Task: estimate the PET-OMAD-S (machine-learned potential) result for Zr5Al2C3 [R-3m] (under uniaxial strain of +1.5% in the [11-20] direction).
Answer: cell volume per atom 16 Å^3/atom

Q: What does GGA-PBE give for SrGa2Al2 [C2/m]?
A: The cell volume per atom is 22 Å^3/atom.

Q: What does DFT-LDA give for GeSi2 [Imm2] (0.5 GPa)?
A: The cell volume per atom is 20 Å^3/atom.

Q: What does Tersoff (force field) give for SiGe [Pm]?
A: The cell volume per atom is 21 Å^3/atom.